First-principles data

We ran DFT (r2SCAN) on ordered In0.25Ga0.75P0.25As0.75 (space group R3m) (+3% strain applied along the [1-100] axis) (remark: without LO-TO splitting) and found that its highest-frequency Γ mode without LO–TO splitting is 332 cm^-1.
When BaCa3Zn4Ge4 (space group C2/m) (-2.4% uniaxial strain along [001]) is calculated with DFT-PBEsol, the average DOS within approximately ±0.4 eV of the Fermi level is 0.262 states/eV per atom, the elastic strain energy is 5.218 meV atom⁻¹ and the uniaxial normal stress (compression negative) is -3.089 GPa.
When Al4 Ir6 Ta1 V1 (space group I4/mmm) is calculated with PBEsol+DMFT, the largest lasting magnetic moment of any d shell in the paramagnetic regime is 0.579 μ_B, the largest instantaneous d-shell moment m_inst is 1.958 μ_B and the quasiparticle mass enhancement factor m*/m_b is 1.286.
We ran DFT (r2SCAN) on ordered Ge0.75Sn0.25 (space group P3m1) and found that its average DOS within approximately ±0.2 eV of the Fermi level is 0.145 states/eV per atom.
When In1 K3 O6 Tl2 (space group C2/m) is calculated with hybrid DFT (HSE06), the calculated bandgap energy is 2.43 eV.
We ran DFT (r2SCAN) on In1 S3 Y1 (space group R3c) and found that its highest zone-center phonon frequency of the computed cell is 325.4 cm^-1.
We ran DD-RSH-CAM on Be1 Hg1 Mg2 S6 Zn2 (space group C2) and found that its calculated bandgap energy is 3.77 eV.
When MgTe (magnesium telluride) (space group F-43m) (ε_biax = -3% in the (111) plane) is calculated with DFT (r2SCAN), the elastic strain energy is 13.21 meV atom⁻¹ and the average in-plane stress (tensile positive) is -2.174 GPa.
We ran hybrid DFT (HSE06) on Ag2 Rh3 Sb1 (space group P-3m1) and found that its average DOS within approximately ±0.2 eV of the Fermi level is 0.541 states/eV per atom, its Voigt–Reuss–Hill shear modulus is 40.53 GPa, its Hill-averaged Young's modulus is 113.0 GPa, its C11 is 273.1 GPa, its C12 is 149.4 GPa and its C13 is 109.8 GPa.
When Cu1 Na2 Rb1 S2 (space group I4/mmm) is calculated with DFT (r2SCAN), the calculated bandgap energy is 2.35 eV.
We ran WC on L12 PtNi3 and found that its lowest optical phonon frequency at Γ (imaginary shown as negative) is 186.1 cm^-1.
We ran hybrid DFT (HSE06) on Mg1 O6 Sc2 Sn1 (space group R3) (at p = 8 GPa) and found that its calculated bandgap energy is 5.89 eV.